Computed values

Compound & Symmetry & System & Method & Remark & Result \\
\hline
Aurivillius-phase strontium bismuth tantalate & Cmc2$_1$, orthorhombic & Na$_\text{Sr}$ & r2SCAN with HSE06 band edges + a polaron self-interaction correction & a charge may not be stable; such peaks were too low in GaN; this method missed its lab check on levels & emission peak energy for radiative electron capture in charge state 0 1.75 eV \\
zircon (ZrSiO$_4$) & - & Ta$_\text{i}$ & r2SCAN with HSE06 band edges & a lower state may be missing; an unsure finite-size correction; such peaks were too low in GaN & emission peak energy for radiative electron capture in charge state +4 2.79 eV \\
GaAl$_7$N$_8$ & Cm, monoclinic & Re$_\text{Ga}$, chemically ordered alloy & r2SCAN with HSE06 band edges & such peaks were too low in GaN & emission peak energy for radiative electron capture in charge state +2 2.16 eV \\